## CuGeAsS (R3m), (11-20) surface, 7.6 Å film
r2SCAN meta-GGA results
mean distance to the closest neighbouring atom: 2.271 Å
film thickness measured between the outermost atomic centers: 6.242 Å
separation of the closest pair of atoms: 2.172 Å